DFT results

When BaLa2ZrO6 (space group R3) is calculated with DD-RSH-CAM, the calculated band gap is 6.7 eV.

When InAl2As2Sb (space group P3m1) is calculated with r2SCAN, the calculated band gap is 0.8 eV.

When ordered In0.75Ga0.25P0.75As0.25 (space group Cm) (+2.4% (001) biaxial strain) is calculated with HSE06, the calculated band gap is 0.9 eV.

When PdTe5 (space group P2/m) is calculated with HISS, the calculated band gap is 0.0 eV.